## Zr2Si on Si(001), with segregated N
r2SCAN results
interface energy: 0.26 J/m²

## ErSi/InP(001) metal-semiconductor junction
r2SCAN results
interface energy: -0.24 J/m²

## Ru2Si on CdSe(10-10)
r2SCAN results
interface energy: 1.36 J/m²

## Au3Cu/ZnO(000-1) metal-semiconductor junction
r2SCAN results
interface energy: 0.98 J/m²

## CuSe2/InGaP2(001) metal-semiconductor junction
r2SCAN results
interface energy: -0.38 J/m²

## HfGa3/Si(111) metal-semiconductor junction
r2SCAN results
interface energy: 1.01 J/m²

## Pd5In3 on GaAs(001)
r2SCAN results
interface energy: 0.82 J/m²

## ZrPd3 on ZnO(000-1)
r2SCAN results
interface energy: -0.42 J/m²

## PdZn/GaN(0001) metal-semiconductor junction
r2SCAN results
interface energy: 1.39 J/m²

## ScNiGa2 on In2AsP(001)
r2SCAN results
interface energy: 0.02 J/m²

## LaNi3 on InGaAs2(001)
r2SCAN results
interface energy: -1.59 J/m²

## Cu/AlN(0001) metal-semiconductor junction
r2SCAN results
interface energy: 2.18 J/m²

## La2Ni3 on 3C-SiC(110)
r2SCAN results
interface energy: 1.36 J/m²

## Mo/AlP(001) metal-semiconductor junction
r2SCAN results
interface energy: 1.51 J/m²

## Sc2Pt on AlN(0001)
r2SCAN results
interface energy: 1.50 J/m²

## Y3Si5/Si(001) metal-semiconductor junction, with Ir segregation
r2SCAN results
interface energy: 0.50 J/m²